{"compound": "Li3TlO3", "space_group": "P21/c", "method": "HSEsol", "net magnetic moment μ [μB per atom]": 0.00}
{"compound": "CuSi4P3", "space_group": "Pmm2", "method": "r2SCAN", "net magnetic moment μ [μB per atom]": 0.00}